Within MACE-MPA-0+D3(BJ) (machine-learned potential), Hf$_{3}$Si$_{3}$N$_{8}$ (R3) is found to have a shear modulus (Hill average) of 82.94 GPa, a Young's modulus (Hill average) of 213.8 GPa, an elastic constant C11 of 284.4 GPa, an elastic constant C12 of 111.3 GPa, an elastic constant C13 of 104.1 GPa and an elastic constant C33 of 313.6 GPa.
AlIn$_{5}$N$_{6}$ (P31m) was studied in PET-OMat-S (machine-learned potential), where its shear modulus (Hill average) equals 63.11 GPa, its Young's modulus (Hill average) equals 163.1 GPa, its elastic constant C11 equals 221.8 GPa, its elastic constant C12 equals 96.57 GPa, its elastic constant C13 equals 75.85 GPa and its elastic constant C33 equals 235.2 GPa.
In3GaSb2Bi2 (Cm) was studied in PET-OMat-S (machine-learned potential), where its shear modulus (Hill average) equals 16.37 GPa and its Young's modulus (Hill average) equals 42.19 GPa.
BeHgS$_{2}$ (P3m1) was studied in DFT (LDA) (remark: doubtful), where its shear modulus (Hill average) equals 26.09 GPa, its Young's modulus (Hill average) equals 70.75 GPa, its elastic constant C11 equals 98.62 GPa, its elastic constant C12 equals 55.93 GPa, its elastic constant C13 equals 65.55 GPa and its elastic constant C33 equals 216.7 GPa.
Within GFN1-xTB (tight binding), In$_{3}$P$_{2}$As (Cm) is found to have a shear modulus (Hill average) of 21.77 GPa, a Young's modulus (Hill average) of 58.53 GPa, a Poisson's ratio (Hill average) of 0.344, a Vickers hardness (empirical estimate) of 3.288 GPa, a longitudinal speed of sound in a polycrystal of 4.311 km/s and a transverse speed of sound in a polycrystal of 2.103 km/s.
Within rigid-ion Morse (force field), ordered MgSn$_{0.5}$Ge$_{0.5}$O$_{3}$ (R3) is found to have a shear modulus (Hill average) of 106.9 GPa, a Young's modulus (Hill average) of 272.7 GPa, an elastic constant C11 of 350.6 GPa, an elastic constant C12 of 128.2 GPa, an elastic constant C13 of 131.6 GPa and an elastic constant C33 of 339.8 GPa.
InGaAlP3 (C222) was studied in GFN1-xTB (tight binding), where its shear modulus (Hill average) equals 33.98 GPa, its Young's modulus (Hill average) equals 88.08 GPa, its highest zone-centre vibration of the computed cell equals 384.6 cm⁻¹ and its energy relative to the Imm2 order equals -5.552 meV/atom.
SnSi$_{5}$ (Imm2) was studied in PET-OMAD-S (machine-learned potential), where its shear modulus (Hill average) equals 39.67 GPa, its Young's modulus (Hill average) equals 101.3 GPa, its Poisson's ratio (Hill average) equals 0.278, its Vickers hardness (empirical estimate) equals 5.990 GPa, its longitudinal speed of sound in a polycrystal equals 6.290 km/s and its transverse speed of sound in a polycrystal equals 3.490 km/s.
ZrGeSi$_{4}$N$_{8}$ (I$\bar{4}$) was studied in PET-OMat-S (machine-learned potential), where its shear modulus (Hill average) equals 78.04 GPa, its Young's modulus (Hill average) equals 207.8 GPa, its elastic constant C11 equals 274.7 GPa, its elastic constant C12 equals 215.9 GPa, its elastic constant C13 equals 164.6 GPa and its elastic constant C33 equals 234.0 GPa.
Within DFT (PBEsol), zinc germanium nitride (ZnGeN$_{2}$) (P3m1) is found to have a shear modulus (Hill average) of 80.12 GPa, a Young's modulus (Hill average) of 206.2 GPa, an elastic constant C11 of 272.9 GPa, an elastic constant C12 of 118.2 GPa, an elastic constant C13 of 82.07 GPa and an elastic constant C33 of 339.2 GPa.
B$_{2}$NP (P$\bar{6}$m2) was studied in rev-vdW-DF2, where its shear modulus (Hill average) equals 42.78 GPa, its Young's modulus (Hill average) equals 110.7 GPa, its elastic constant C11 equals 433.5 GPa, its elastic constant C12 equals 227.7 GPa, its elastic constant C13 equals 0.10 GPa and its elastic constant C33 equals 31.45 GPa.
Within PET-OMat-S (machine-learned potential), Ag$_{3}$Ni (Cmmm) is found to have a shear modulus (Hill average) of 32.96 GPa, a Young's modulus (Hill average) of 89.76 GPa, a Poisson's ratio (Hill average) of 0.361, a longitudinal speed of sound in a polycrystal of 3.912 km/s, a transverse speed of sound in a polycrystal of 1.822 km/s and an elastic Debye temperature of 242.5 K.
Within MACE-MPA-0 (machine-learned potential), Pt$_{3}$MgCaO$_{8}$ (R3m) is found to have a shear modulus (Hill average) of 38.94 GPa, a Young's modulus (Hill average) of 105.3 GPa, an elastic constant C11 of 220.4 GPa, an elastic constant C12 of 109.8 GPa, an elastic constant C13 of 68.94 GPa and an elastic constant C33 of 159.4 GPa.
CdCo$_{4}$Fe$_{2}$Si (R$\bar{3}$m) was studied in PET-OMat-S (machine-learned potential), where its shear modulus (Hill average) equals 73.15 GPa, its Young's modulus (Hill average) equals 193.2 GPa, its elastic constant C11 equals 306.7 GPa, its elastic constant C12 equals 126.9 GPa, its elastic constant C13 equals 117.7 GPa and its elastic constant C33 equals 276.3 GPa.
Within PET-OMAD-S (machine-learned potential), In$_{2}$YN$_{3}$ (Immm) is found to have a shear modulus (Hill average) of 90.32 GPa, a Young's modulus (Hill average) of 228.5 GPa, a Poisson's ratio (Hill average) of 0.265, a longitudinal speed of sound in a polycrystal of 6.106 km/s, a transverse speed of sound in a polycrystal of 3.452 km/s and an elastic Debye temperature of 484.1 K.
germanium (Ge) (Cmcm) was studied in SevenNet-l3i5 (machine-learned potential), where its shear modulus (Hill average) equals 19.37 GPa, its Young's modulus (Hill average) equals 50.58 GPa and its energy relative to the diamond structure equals 112.4 meV/atom. As measured, Ge (Fd-3m) has a shear modulus of 52 GPa (300 K) and a Young's modulus of 141 GPa (single crystal).